Within DFT-r2SCAN, the tetragonal RuPtNi₃Al₅(110) surface (P4mm) (4.2 Å slab) is found to have a work function of 4.87 eV.